DFT results

Sc-Co-Ir-Sn compound Sc6CoIr3Sn2 [I4mm]; r2SCAN (remark: doubtful: the reference from which the result counts may be unsound); alloy formation enthalpy from the P4/mmm parent compounds Sc3Ir2Sn and Sc3Co2Sn: -0.672 meV atom⁻¹